Compound	Symmetry	Case	Method	Volume of the crystal at 900 K, by ab initio dynamics [Å³ per atom]
Au3NbTe4	P-43m	temperature: 900, phases: crystal	r²SCAN+rVV10	30.94